Simulation summary

FeSeO in P2₁/c, biaxially strained by -1.2% in the (100) plane | PBEsol+DMFT | largest lasting moment of a d shell in the paramagnet 0.096 μB | largest instantaneous moment of a d shell 1.341 μB
AlFeGe in P4/nmm | PBEsol+DMFT | largest lasting moment of a d shell in the paramagnet 0.236 μB | largest instantaneous moment of a d shell 1.658 μB | mass enhancement of the quasiparticles 1.331